We ran rev-vdW-DF2 on a Sb atom occupying a Nb lattice site in TaNbS2Se2 (space group #187) (1 in every 4 substituted) (remark: doubtful: it includes the strain energy of another functional's geometry) and found that its substitution energy is 4.21 eV.
We ran GGA-PBE on a Ge atom occupying a Ga lattice site in GaAlPSb (space group #156) (1 in every 9 substituted) and found that its lattice constant a is 4.143 Å, its lattice constant c is 6.784 Å, its mean distance from the doped site to its 4 nearest neighbours is 2.586 Å and its change in volume per atom is 0.460 %.